Calculated properties

## C30H22N8O2 (P-1)
r2SCAN+rVV10 results
N 2p orbital occupancy per atom: 3.5
centre of gravity of the occupied N 2p states with respect to the top of the valence band: -3.60 eV

## rhombohedral La5Co2B6 (lanthanum cobalt boride) (R-3m, no. 166)
r²SCAN results
B 2p orbital occupancy per atom: 2.4
normalized first moment of the occupied B 2p projected density of states about EF: -4.49 eV